Calculated properties

r2SCAN predicts that SmIn2O4Cl (P4/mmm) has an E$_{form}$ of -1.99 eV per atom. MACE-MPA-0 (machine-learned potential) predicts that Ti2ZnGa3 (Cmmm) has an E$_{form}$ of -0.42 eV per atom. MACE-MPA-0 (machine-learned potential) predicts that CsK3S2 (Ibam) has an E$_{form}$ of -1.04 eV per atom. r2SCAN+D3(BJ)+SOC predicts that Si$_2$H$_6$Cl$_5$SeTa (Cmc2$_1$, no. 36) (remark: doubtful: it includes the strain energy of another functional's geometry) has an E$_{form}$ of -0.71 eV per atom.